Computed values

| formula | symmetry | case | experiment | method | remark | result |
|---|---|---|---|---|---|---|
| Li2GaAlO4 | C2/m | neutral Al vacancy, 32-atom cell | - | DFT (PBEsol) | - | average nearest-neighbor outward relaxation at the defect site 0.161 Å; maximum atomic displacement in the host lattice 0.190 Å |
| MgScGaO4 | R3m | (11-20)-oriented surface, 6.6 Å thick film | - | DFT (PBE) | - | IP 5.71 eV |
| ordered Zn0.75Cd0.25Te0.5Se0.5 | Cmm2 | - | - | DFT (r2SCAN) | - | average distance d_avg from Se to the 4 nearest atoms 2.542 Å |
| MoSeTe | R3m | - | - | PBE+D3(BJ) | - | cell parameter a 3.388 Å; cell parameter along the c axis 19.59 Å; density 7.739 g/cm^3; ⟨dNN⟩ 2.593 Å; average interlayer distance d 6.530 Å |
| α-quartz GeO2 | - | (0001)-oriented surface, 15.2 Å thick film | - | DFT (PBE) | doubtful: it includes the strain energy of another functional's geometry | γ_surf 0.69 J/m² |
| cubic BN | - | neutral vacancy on the N sublattice, 32-atom simulation cell, B-rich chemical potentials | - | DFT (PBE) | - | energy of formation 5.39 eV |
| ScCu3 | I4/mmm | - | - | DFT (PBE) | - | ΔHf -0.18 eV atom⁻¹ |
| CdBi2O6 | Pmn2_1 | - | - | mBJ | - | hole eff. mass (directional harmonic avg.) 2.268 m0 |
| MoSTe | P3m1 | free-standing 2D crystal, layer count 1 | - | r2SCAN+rVV10 | doubtful: it includes the strain energy of another functional's geometry | ΔHf -0.53 eV atom⁻¹ |
| CoPd | R-3m | (11-20)-oriented surface, 4.0 Å thick film | - | DFT (PBE) | - | density of electronic states g(E) within roughly 0.2 eV on either side of the Fermi level 1.662 states/eV per atom; spin polarization P close to the Fermi level -77.22 %; maximum local spin moment 2.050 μ_B |
| ordered LiTa0.5Nb0.5O3 | R3 | - | - | DFT (r2SCAN) | - | average volume per atom 10.5 Å³ per atom |
| D019 WIr3 | P63/mmc | Mo substituting for W, 1 in 6 | - | DFT (r2SCAN) | - | substitution energy E_sub -0.01 eV |
| LaFeSi | P4/nmm | Ni substituting for Fe, 1 in 8 | - | PET-OMat-S (machine-learned potential) | - | substitution energy E_sub -0.31 eV |
| Al2NP | C222 | O atom occupying a P lattice site, +0.8% biaxial strain in the (110) plane (indexed on the ordered cell), 1 in 8 | - | DFT (PBE) | - | substitution energy E_sub -3.42 eV |
| chloromagnesite (MgCl2) | - | neutral vacancy on the Cl sublattice, simulation box of 36 atoms | - | LAK | - | total spin magnetic moment of the cell 1 μ_B; maximum local spin moment 0.035 μ_B |
| ordered Ge0.5Si0.5O2 | Cmmm | (0 1 0)-oriented surface, 9.2 Å thick film | - | DFT (r2SCAN) | - | electron affinity (EA) 5.04 eV |
| Ta2O5 | Cmmm | (0 1 0)-oriented surface, 13.1 Å thick film | - | PW91 | doubtful: it includes the strain energy of another functional's geometry | γ_surf 0.61 J/m² |
| wurtzite AlN | P63mc | C substituting for N, 4.17% C | undoped AlN (2H, P63mc): band gap = 6.2 eV (300 K) | PBE+D3 | - | computed max. energy gap near EF 3.544 eV; computed occupied-unoccupied gap 0.400 eV |
| Ti2HfCN2 | I4/mmm | - | - | DFT (r2SCAN) | - | average volume per atom 10.6 Å³ per atom |
| ordered Na2AuSb0.5As0.5 | Amm2 | - | - | DFT (r2SCAN) | doubtful: it includes the strain energy of another functional's geometry | E_mix (ref. Na2AuSb and Na2AuAs, both Cmcm) 4.926 meV/atom |
| Fe3Ni3Au2 | P2/m | - | - | DFT (LDA) | - | computed bandgap 0.00 eV |
| TiTaAl4 | Amm2 | Fe atom occupying an Al lattice site (site 3 of 4), 1/24 substitution | - | DFT (PBE) | - | density of electronic states g(E) within roughly 0.4 eV on either side of the Fermi level 0.441 states/eV per atom; spin polarization P close to the Fermi level -5.14 %; total spin magnetic moment of the cell 1.621 μ_B; maximum local spin moment 1.937 μ_B |
| ordered In0.6Ga0.4P0.2As0.8 | Imm2 | (1 0 0)-oriented surface, 4.2 Å thick film | - | DFT (LDA) | - | computed direct band gap 1.150 eV |
| HfZr3CN3 | R3m | neutral vacancy on the N sublattice (site 1 of 3), simulation box of 32 atoms | - | DFT (PBEsol) | - | density of electronic states g(E) within roughly 0.4 eV on either side of the Fermi level 0.273 states/eV per atom |